La2CuZn [Fm-3m] by DFT (r2SCAN) => ε2 at 3 eV excluding the intraband (Drude) term 8.8, ε2 at 5 eV excluding the intraband (Drude) term 5.8
Ca3Au4Zn2 [C2/m] by DFT (r2SCAN) => ε2 at 0.5 eV excluding the intraband (Drude) term 78, ε2 at 0.75 eV excluding the intraband (Drude) term 40, ε2 at 1 eV excluding the intraband (Drude) term 21, ε2 at 1.25 eV excluding the intraband (Drude) term 15, ε2 at 1.5 eV excluding the intraband (Drude) term 15, ε2 at 2 eV excluding the intraband (Drude) term 13
Sr2ZnIn3 [Cm] by DFT (r2SCAN) => ε2 at 3 eV excluding the intraband (Drude) term 14, ε2 at 5 eV excluding the intraband (Drude) term 3.7
La2Ir3PdAs4 [P-4m2] by DFT (r2SCAN) => ε2 at 0.5 eV excluding the intraband (Drude) term 72, ε2 at 0.75 eV excluding the intraband (Drude) term 36, ε2 at 1 eV excluding the intraband (Drude) term 22, ε2 at 1.25 eV excluding the intraband (Drude) term 19, ε2 at 1.5 eV excluding the intraband (Drude) term 18, ε2 at 2 eV excluding the intraband (Drude) term 11
La2Mg6In3 [P-62m] by DFT (r2SCAN) => ε2 at 3 eV excluding the intraband (Drude) term 13, ε2 at 5 eV excluding the intraband (Drude) term 4.2
Ca3PdGe3 [Cmcm] by DFT (r2SCAN) => ε2 at 3 eV excluding the intraband (Drude) term 10, ε2 at 5 eV excluding the intraband (Drude) term 6.5
Hf2ZnAl3 [R-3m] by DFT (r2SCAN) => ε2 at 0.5 eV excluding the intraband (Drude) term 35, ε2 at 0.75 eV excluding the intraband (Drude) term 30, ε2 at 1 eV excluding the intraband (Drude) term 28, ε2 at 1.25 eV excluding the intraband (Drude) term 30, ε2 at 1.5 eV excluding the intraband (Drude) term 28, ε2 at 2 eV excluding the intraband (Drude) term 29
WGa12Al6 [R-3] by DFT (r2SCAN) => ε2 at 3 eV excluding the intraband (Drude) term 22, ε2 at 5 eV excluding the intraband (Drude) term 5.5
Ti3Ga2Al [C2/c] by DFT (r2SCAN) => ε2 at 3 eV excluding the intraband (Drude) term 14, ε2 at 5 eV excluding the intraband (Drude) term 12
Ni3RhSi4 [Pm] by DFT (r2SCAN) => ε2 at 0.5 eV excluding the intraband (Drude) term 48, ε2 at 0.75 eV excluding the intraband (Drude) term 19, ε2 at 1 eV excluding the intraband (Drude) term 14, ε2 at 1.25 eV excluding the intraband (Drude) term 14, ε2 at 1.5 eV excluding the intraband (Drude) term 15, ε2 at 2 eV excluding the intraband (Drude) term 18
NbRuRhGa [I-4m2] by DFT (r2SCAN) => ε2 at 3 eV excluding the intraband (Drude) term 33, ε2 at 5 eV excluding the intraband (Drude) term 12
Y2MgPt4Si3 [P-4m2] by DFT (r2SCAN) => ε2 at 0.5 eV excluding the intraband (Drude) term 77, ε2 at 0.75 eV excluding the intraband (Drude) term 39, ε2 at 1 eV excluding the intraband (Drude) term 29, ε2 at 1.25 eV excluding the intraband (Drude) term 21, ε2 at 1.5 eV excluding the intraband (Drude) term 13, ε2 at 2 eV excluding the intraband (Drude) term 9.6
PdTi3S6 [R-3] by DFT (r2SCAN) => ε2 at 0.5 eV excluding the intraband (Drude) term 29, ε2 at 0.75 eV excluding the intraband (Drude) term 24, ε2 at 1 eV excluding the intraband (Drude) term 23, ε2 at 1.25 eV excluding the intraband (Drude) term 15, ε2 at 1.5 eV excluding the intraband (Drude) term 11, ε2 at 2 eV excluding the intraband (Drude) term 13
Ba2AgGeSi2 [Fmmm] by DFT (r2SCAN) => ε2 at 0.5 eV excluding the intraband (Drude) term 7.2, ε2 at 0.75 eV excluding the intraband (Drude) term 11, ε2 at 1 eV excluding the intraband (Drude) term 22, ε2 at 1.25 eV excluding the intraband (Drude) term 12, ε2 at 1.5 eV excluding the intraband (Drude) term 11, ε2 at 2 eV excluding the intraband (Drude) term 14
Ta3WMo [C2/m] by DFT (r2SCAN) => ε2 at 0.5 eV excluding the intraband (Drude) term 73, ε2 at 0.75 eV excluding the intraband (Drude) term 46, ε2 at 1 eV excluding the intraband (Drude) term 31, ε2 at 1.25 eV excluding the intraband (Drude) term 26, ε2 at 1.5 eV excluding the intraband (Drude) term 22, ε2 at 2 eV excluding the intraband (Drude) term 22
ordered Hf0.5Zr0.5Ge2 [Amm2] by DFT (r2SCAN) => ε2 at 0.5 eV excluding the intraband (Drude) term 45, ε2 at 0.75 eV excluding the intraband (Drude) term 38, ε2 at 1 eV excluding the intraband (Drude) term 34, ε2 at 1.25 eV excluding the intraband (Drude) term 32, ε2 at 1.5 eV excluding the intraband (Drude) term 30, ε2 at 2 eV excluding the intraband (Drude) term 27